Computed values

transition-state theory on r2SCAN+rVV10 with RPBE's prefactor predicts that a single chromium adatom at an A-type step, with its square microfacet, on Ni(111) (remark: this method missed its lab check on barriers; only a scale, as the barrier is under 3 kT) has a k_terrace per path for hopping (T = 25 °C) of 2.2e+11 s⁻¹, a k_terrace per path for hopping (T = 100 °C) of 3.3e+11 s⁻¹, a k_terrace per path for hopping (T = 250 °C) of 5.1e+11 s⁻¹ and a k_terrace per path for hopping (T = 400 °C) of 6.5e+11 s⁻¹.
transition-state theory on r2SCAN+rVV10 predicts that an individual Mg adatom at the Zn(0001) B-step with triangular microfacets (remark: this method missed its lab check on barriers; only a scale, as the barrier is under 3 kT) has a k_terrace per path for hopping (T = 25 °C) of 9.1e+11 s⁻¹, a k_terrace per path for hopping (T = 100 °C) of 1e+12 s⁻¹, a k_terrace per path for hopping (T = 250 °C) of 1.2e+12 s⁻¹ and a k_terrace per path for hopping (T = 400 °C) of 1.3e+12 s⁻¹.
transition-state theory on PBEsol predicts that a single nickel adatom at an A-type step, with its square microfacet, on Ti(0001) (remark: the same calculation in r2SCAN+rVV10 missed its lab check on barriers; the program warned about an electronic state) has a k_terrace per path for hopping (T = 25 °C) of 4.4e+08 s⁻¹, a k_terrace per path for hopping (T = 100 °C) of 2.6e+09 s⁻¹, a k_terrace per path for hopping (T = 250 °C) of 1.9e+10 s⁻¹ and a k_terrace per path for hopping (T = 400 °C) of 5.9e+10 s⁻¹.
transition-state theory on RPBE with r2SCAN+rVV10's prefactor predicts that a single Ru adatom at a close-packed step of Ag(100) (remark: the same calculation in r2SCAN+rVV10 missed its lab check on barriers; the adatom is metastable, as it's lower once it enters or rearranges the surface) has a k_terrace per path for hopping (T = 25 °C) of 1.4 s⁻¹, a k_terrace per path for hopping (T = 100 °C) of 430 s⁻¹, a k_terrace per path for hopping (T = 250 °C) of 300000 s⁻¹ and a k_terrace per path for hopping (T = 400 °C) of 1.2e+07 s⁻¹.